Simulation summary

GGA-PBEsol predicts that monoclinic LaYTaNbO8 (P2) (-0.75% biaxial strain in the (001) plane) has a first-shell La bond distance (max.) of 2.549 Å and a relative change in the (001) interplanar spacing of 0.589 %.

Tersoff (force field) gives Ge3Si (C2/m) (-3% biaxial strain in the (001) plane) (remark: without LO-TO splitting) an ω_max(Γ) of 533 cm-1.